Computed values

second TS in the aqueous Sc-N bond-breaking reaction between HF and the ScCl2(H2O)-NHSc(OH)2(H2O) cluster model of ScN, 3 further explicit waters, etchant at 1 mol/L, a path on which the metal first binds the new group; at this point: Sc-N breaks and 2 H transfers | B3LYP-D4/C-PCM | length of the Sc–N bond to the leaving group 2.440 Å | imaginary-mode frequency νi (magnitude) 1273 cm^-1
amorphous Si28B6P4O75 (BPSG, 3 B : 2 P : 14 Si), reaction Si-O + HCl → Si-Cl + H-O of one molecule with one Si-O bond, local geometry of one site selected for a low transition state: Si–O 1.61 Å, Si–O–Si 140°, 4 O nearest neighbours at the attacked Si, 2 Si at the leaving O | rev-vdW-DF2 on r²SCAN+rVV10 geometries (remark: the same calculation in r2SCAN+rVV10 missed its lab check on reaction energies; the glass is a bond-switching model; the attacked bond doesn't fully break) | reaction energy relative to the gas-phase molecule and the pristine glass (negative = exothermic) 0.59 eV
sublimation of solid Yb2(C5H5)4(NH2)2 to gaseous Yb2(C5H5)4(NH2)2, molecular crystal, space group I222 | rev-vdW-DF2 (remark: this method missed its lab check on differences between like compounds; probably too high, as the crystal has no thermal expansion or disorder) | entropy of sublimation at 298 K and 1 bar 219 J/(mol K)
amorphous In-Ga mixed oxide with a molar In-to-Ga ratio of 1:1, Ga atom (bonded to 5 O; 3.03 Å from the defect) at interstitial H (charge -1; as a hydroxyl; nearest metals Ga at 2.4 Å, In at 2.7 Å, In at 2.8 Å, Ga at 3.0 Å and Ga at 3.1 Å) | LAK on r²SCAN geometries (remark: such values missed their lab check; a learned potential made the glass; it may ionize in a larger cell; metals trap two of the electrons, and in HSE06 such forms are almost never as stable as charge +1) | gallium-71 quadrupolar coupling C_Q 20.8 MHz
H-covered Si(001)-(2×1) with rebonded SB step edges, apart from the reacting sites, reaction B2H6(g) → BH3* + BH3(g) (dissociative adsorption) at two neighbouring rebonded atoms at a step's foot (bare Si and bare Si), 4.73 nm² surface cell | r²SCAN+rVV10 (remark: not checked against measurements; other bonds change too) | reaction energy from separated reactants to separated products -0.27 eV
amorphous In-Ga mixed oxide with a molar In-to-Ga ratio of 1:5, O atom (bonded to 1 In and 2 Ga; 2.84 Å from the defect) at interstitial H (charge -1; as H on metal; nearest metals Ga at 1.6 Å, In at 2.0 Å, In at 3.3 Å, Ga at 3.4 Å and Ga at 3.5 Å) | r2SCAN (remark: such values missed their lab check; a learned potential made the glass; usually not the lowest form at this charge) | ¹⁷O quadrupole coupling constant (C_Q) 5.20 MHz | asymmetry parameter of the nuclear quadrupole interaction 0.48
amorphous mixed oxide of indium, gallium and zinc in the atomic proportions 2:1:3, O atom (bonded to 2 In, 1 Ga and 1 Zn; 3.83 Å from the defect) at interstitial H (charge -1; as a hydroxyl; nearest metals Ga at 2.3 Å, In at 2.7 Å, Zn at 2.7 Å, In at 2.9 Å and In at 3.0 Å) | LAK on r²SCAN geometries (remark: such values missed their lab check; a learned potential made the glass; the structure isn't a minimum in HSE06; it may ionize in a larger cell; metals trap two of the electrons, and in HSE06 such forms are almost never as stable as charge +1) | ¹⁷O quadrupole coupling constant (C_Q) -2.26 MHz
amorphous mixed oxide of indium, gallium and zinc in the atomic proportions 2:1:2, Zn atom (bonded to 3 O; to 4 O without the defect; 1.68 Å from the defect) at an O vacancy with one H 3.5 Å away (charge -1; as H on metal; the missing O was bonded to 1 In, 1 Ga and 1 Zn; the metals nearest to the vacant site are Zn at 1.7 Å, In at 1.9 Å, In at 2.4 Å, Zn at 3.3 Å and In at 3.4 Å) | LAK on r²SCAN geometries (remark: such values missed their lab check; a learned potential made the glass; it may ionize in a larger cell; metals trap two of the electrons, and in HSE06 such forms are almost never as stable as charge +1) | electric quadrupole interaction constant C_Q(⁶⁷Zn) -20.9 MHz
baddeleyite-type HfO2, point defect P_i, defects of charge +3 at 1×10²⁰ cm⁻³, no scattering by free electrons or holes, mean over crystal directions | r²SCAN + T-matrix and Boltzmann transport (remark: this method missed its lab check on dopants that give free carriers; the defect's scattering is probably a little low; the host's anharmonic force constants fit less well than usual) | lattice thermal conductivity κL at room temperature with the defect modeled as a massless force-constant perturbation 9.74 W/m-K
clean RuAl(110) surface, C atom (bonded to H, 2 C and Ru; one of 3 alike) of intact adsorbed (2,4-dimethylpentadienyl)(ethylcyclopentadienyl)ruthenium, adsorbed at a surface density of 1.00 × 10¹⁴ per cm² | r²SCAN on r²SCAN+rVV10 geometries (remark: partly dissociated, with a bond stretched by over 18%) | ground-state QTAIM charge of C -0.07 e | Bader electron gain ΔN of the adsorbate in response to core ionization (overestimates the transferred charge) 0.83
Ga_i near the a-Al2O3/a-InGa3Zn2O8 interface, 6.8 Å into the amorphous InGa3Zn2O8 from interface 1, bonded to 4 O at charge +3, bonded to 1 In + 3 O at charge +1 | HSE06 (remark: one site in one model; this method missed its lab check) | 69Ga isotropic hyperfine interaction at the main spin-bearing atom, charge state +2 1176.0 MHz
gaseous TaCl4(NiPr2), name: tetrachloro(diisopropylamido)tantalum | binary-encounter-Bethe (BEB) theory on G0W0 levels//ωB97X-D3(BJ) (remark: not checked against measurements) | electron-impact total ionization cross section (TICS) at 10 eV 0.0609 Å² | electron-impact total ionization cross section (TICS) at 12 eV 0.960 Å² | electron-impact total ionization cross section (TICS) at 15 eV 5.13 Å² | electron-impact total ionization cross section (TICS) at 20 eV 14.0 Å² | electron-impact total ionization cross section (TICS) at 30 eV 26.3 Å² | electron-impact total ionization cross section (TICS) at 50 eV 36.0 Å²